Compound; Symmetry; Case; Functional; Remark; Result
gaseous IrHBr2; -; -; ωB97M-V//PBE0-D3(BJ); -; energy of the broken-symmetry singlet relative to the triplet 21.0 kJ/mol
dried a-SiO₂ with strained, exposed Si atoms and 1.4 free OH groups per nm²; -; O atom (bonded to C and Hf, and to Si of the surface) of intact adsorbed Hf(MeCp)2Me(OMe), adsorbed at an areal density of 0.69/nm²; HSE06 ΔSCF on r2SCAN+rVV10 geometries; "not checked against measurements; one small patch, and a learned potential made the glass; the surface is metastable, as it has a lower form"; core-level O 1s binding-energy shift (relative to O bonded to C and Hf in gaseous Hf(MeCp)2Me(OMe)) 2.00 eV
interstitial O in amorphous In2O3; -; at a site where it rests at charge 0 as a peroxide ion, with O bonded to In at 2.13 Å, In at 2.21 Å, and O bonded to In at 2.18 Å, In at 2.28 Å; HSE06 (relaxed in HSE06); "a learned potential made the glass; not checked against measurements, and a related check on crystals missed; the RPA puts such levels lower in energy; one site in one model"; (2-/0) level's depth below the conduction band minimum 0.36 eV
surface decomposition of SiHI₃* to SiHI₂* + I* on the Si termination of TiSi₂(111) in the C54 phase; -; -; optB88-vdW//rev-vdW-DF2; not checked against measurements; energy change of the surface reaction, each species adsorbed on its own -1.03 eV
the reaction Mo(N(CH3)2)4(g) + 2 BH3(g) → Mo(s) + 2 BH2N(CH3)2(g) + 2 CH2NH(g) + 2 CH4(g); -; -; optB88-vdW//rev-vdW-DF2; this method missed its lab check, putting depositions too far uphill; "ΔE_elec of reaction -3.73 eV; free energy change of the reaction at 200 °C, 1 bar of each gas -5.81 eV; free energy change of the reaction at 300 °C, 1 bar of each gas -6.24 eV; free energy change of the reaction at 400 °C, 1 bar of each gas -6.66 eV"
second intermediate in the aqueous cleavage of the Ge-H bond of GeH(GeH3)(OH)-H (a cluster model of germanium) by OH⁻; -; "3 further explicit waters, etchant at 1 mol/L, associative path; at this point: with the bond broken and a new group on the center"; B3LYP-D4/C-PCM; -; internuclear distance of the scissile Ge–H bond to the leaving group 3.526 Å
H⁺ fragment ion production via e⁻ + TiHCl → TiCl + H⁺ + 2e⁻ in the gas phase; -; -; PBE0-D3(BJ)//ωB97X-D3(BJ); not checked against measurements; thermochemical reaction threshold ΔE(0 K) 16.28 eV
amorphous In-Ga-Zn oxide (In:Ga:Zn = 3:1:2); -; O atom (bonded to 3 In and 1 Ga at 1.97 to 2.18 Å), defect-free, quenched sample 6; r2SCAN; "such values missed their lab check; a learned potential made the glass"; "¹⁷O quadrupolar coupling constant C_Q -1.40 MHz; η_Q 0.37"
HCHO on unpassivated NiSi(010) in Pnma notation (short axis = b); -; molecular adsorbate, areal density 0.89 nm⁻²; RPBE; "not checked against measurements; the thin slab distorts; the surface is metastable, as it has a lower form"; ΔE_ads (negative means binding) -1.82 eV
gaseous Si(NMe2)2(OMe)⁺; -; cation of: bis(dimethylamido)(methoxo)silicon; ωB97M-V//ωB97X-D3(BJ); -; multiplicity of the electronic ground state 1
monoclinic ZrO2; P21/c; C on O's site next to interstitial H, in its lowest form at each charge; HSE06; not checked against measurements; "formation enthalpy change ΔH_f of the defect (q = -1, E_F = E_VBM) at -1.5% hydrostatic volumetric strain 140 meV; formation enthalpy change ΔH_f of the defect (q = -1, E_F = E_VBM) at +1.5% hydrostatic volumetric strain -118 meV; formation enthalpy change of the defect in charge state -1 with -2% equibiaxial strain in the (001) plane, Fermi energy at the valence-band edge 314 meV; formation enthalpy change of the defect in charge state -1 with +2% equibiaxial strain in the (001) plane, Fermi energy at the valence-band edge -234 meV; ΔE_f (q = -1, E_F = E_VBM) at -1% strain under uniaxial stress along [100] 67 meV; ΔE_f (q = -1, E_F = E_VBM) at +1% strain under uniaxial stress along [100] -63 meV"
gas-phase reaction TaCl4(OEt) → TaCl4 + OEt; -; -; CCSD(T)//PBE0-D3(BJ); not checked against measurements; bond dissociation enthalpy, ΔH_298 405.2 kJ/mol
C interstitial at the coincidence-site-lattice interface between NiAl(110) and Ta-terminated TaN(0001) with the WC structure; -; solute coverage 1 atom per 1.51 nm², 13:20 coincidence cell, 16.1° rotation, TaN strained 1.5% and -0.6%; r2SCAN; "this method missed its lab check; an idealized interface, with no sites tried inside the TaN; a lower, rearranged form isn't counted; the host has moments that may be an artifact; the conductor would break within itself first"; "Rice-Wang ΔW_sep per solute, solute retained on the cleaved TaN surface (< 0 embrittling) -0.62 eV; change in work of separation per unit area, solute on the TaN fracture surface -0.07 J/m2"
a-Si₃N₄ with 4.3 NH₂/nm² and 4.3 NH/nm²; -; "reaction [C11H19O2]* + HfCp(NMe2)3 → NMe2* + [C11H19O2]Hf(C5H5)(NMe2)2 (HfCp(NMe2)3 = (cyclopentadienyl)tris(dimethylamido)hafnium) at a full inhibitor layer of 2,2,6,6-tetramethyl-3,5-heptanedione (enol) (bound by Hthd + NH2* → C11H19O2* + NH3; 1.7 per nm²), less one molecule per cell,, slab cell with a surface area of 1.16 nm²"; r2SCAN+rVV10; "not checked against measurements; from a constrained structure, not a true saddle; its edge-sharing tetrahedra may be unusually reactive; one patch of a glass that a learned potential made; the reference layer relaxed to a lower form; the slab has a lower form"; "saddle-point energy relative to the isolated reactants 4.45 eV; transition-state energy relative to the adsorbed state 5.38 eV"
theta-CuAl₂; -; Mn_{Cu} center; RPBE; not checked against measurements; "defect relaxation volume 0.4 Å³; m_loc (solute) 2.1 μ_B; difference in total spin moment between the defective and perfect supercells, M(defect) − M(perfect) 2.5 μ_B; biaxial strain coefficient of the formation energy, (001) plane, tensile strain positive -23 meV/%; strain derivative of the defect formation energy under uniaxial tension along [100] -7 meV/%"
clean (0001) face of Al₂O₃ in the alpha phase; -; "C atom (bonded to 3 H and Ga; C-Ga 1.98 Å) of intact adsorbed GaMe3, adsorbed at an areal density of 0.73/nm²"; r2SCAN ΔSCF on r2SCAN+rVV10 geometries; "its lab check passed, but had no case like this; at best metastable, as a reacted form is lower"; C 1s core-electron binding energy (CEBE) from the adsorbate-free substrate's vacuum level on a scale anchored to one measured line 289.13 eV
the reaction AlF3* → AlF2* + F* on Ir(111); -; -; r2SCAN+rVV10//rev-vdW-DF2; this method puts whole depositions too far uphill; energy change of the surface reaction, each species adsorbed on its own 1.14 eV
F on O's site in amorphous In-Zn oxide (In:Zn = 5:1); -; -; HSE06 (relaxed in HSE06); "a learned potential made the glass; not checked against measurements; the sites that gave a value needn't be typical"; "standard deviation across sites of the reaction energy ΔE for V_O (q = +2) + ½F₂ → filled vacancy (q = +1) at E_F = E_CBM 0.50 eV; standard deviation across sites of the reaction energy ΔE for V_O (q = 0) + ½F₂ → filled vacancy (q = +1) at E_F = E_CBM 0.72 eV"
gaseous TiHF2; -; name: difluorohydridotitanium; CCSD(T)//ωB97X-D3(BJ); not checked against measurements; "ionisation energy (vertical) 9.36 eV; AIE 8.96 eV; VEA 0.85 eV; AEA 1.07 eV; vertical electron detachment energy of the anion 1.44 eV"
otherwise H-passivated Si(001)-2×1 surface; -; "reaction Si2H5* + H* → SiH2* + SiH4(g) (elimination from an adsorbed fragment; the group's SiH3 leaves with the other site's H, and its Si atom bonds to that site) at the two atoms of one dimer (Ge-Si2H5 and Ge-H), lateral cell area of 2.36 nm²"; RPBE//r2SCAN+rVV10; not checked against measurements; "ΔE to the non-interacting products (reaction energy) 0.89 eV; E_rxn, adsorbed final state, no desorption 1.09 eV; energy required to desorb the gaseous product -0.20 eV"
Sn-for-Ga substitution with extra H near the interface of a-SiO₂ capping a-InGaZnO₄ (model 2); -; distance from interface 1 into the amorphous InGaZnO₄: 2.5 Å; HSE06; one site in one model; net spin moment of the cell at charge +2 0.00 μ_B
gas-phase dissociative ionization e⁻ + AlH(NEt2) → Al(NEt2)⁺ + H + 2 e⁻; -; -; PBE0-D3(BJ)//ωB97X-D3(BJ); not checked against measurements; thermochemical reaction threshold ΔE(0 K) 9.27 eV
ZrF₄(CO)⁻(g) → ZrF₃(CO)⁻(g) + F(g); -; -; ωB97M-V//ωB97X-D3(BJ); not checked against measurements; ΔE_diss(0 K) 5.99 eV
gas-phase reaction [In(NEt2)]2 → 2 In(NEt2); -; -; a collision-limit estimate on CCSD(T)//PBE0-D3(BJ); not checked against measurements; "log10 of an upper bound on the high-pressure rate constant in s⁻¹ at 200 °C 6.4; log10 of an upper bound on the high-pressure rate constant in s⁻¹ at 300 °C 8.5; log10 of an upper bound on the high-pressure rate constant in s⁻¹ at 400 °C 10.1"